1. β-SiC, yttrium on the carbon site: HSE06 hybrid DFT distance from the Y atom to its nearest neighbour, Si (charge +4) 2.47 Å, displacement of the Y atom from the lattice site (charge +4) 1.02 Å, distance from the Y atom to its nearest neighbour, Si (charge +3) 2.45 Å, displacement of the Y atom from the lattice site (charge +3) 1.04 Å, distance from the Y atom to its nearest neighbour, Si (charge +2) 2.46 Å, displacement of the Y atom from the lattice site (charge +2) 0.97 Å
2. diamond cubic Si [Fd$\bar{3}$m], substitutional yttrium: DD-RSH-CAM distance from the Y atom to its nearest neighbour, Si (charge +1) 2.70 Å, displacement of the Y atom from the lattice site (charge +1) 1.06 Å, distance from the Y atom to its nearest neighbour, Si (charge 0) 2.70 Å, displacement of the Y atom from the lattice site (charge 0) 1.05 Å, distance from the Y atom to its nearest neighbour, Si (charge -1) 2.72 Å, displacement of the Y atom from the lattice site (charge -1) 1.04 Å
3. GeSi$_{3}$ [P$\bar{4}$m2], yttrium on the germanium site, ordered alloy: r2SCAN meta-GGA distance from the Y atom to its nearest neighbour, Si (charge 0) 2.75 Å, displacement of the Y atom from the lattice site (charge 0) 0.92 Å, distance from the Y atom to its nearest neighbour, Si (charge -1) 2.77 Å, displacement of the Y atom from the lattice site (charge -1) 0.96 Å
4. zincblende GeSi [F$\bar{4}$3m], yttrium on the germanium site: r2SCAN meta-GGA distance from the Y atom to its nearest neighbour, Si (charge 0) 2.72 Å, displacement of the Y atom from the lattice site (charge 0) 1.09 Å, distance from the Y atom to its nearest neighbour, Si (charge -1) 2.73 Å, displacement of the Y atom from the lattice site (charge -1) 1.07 Å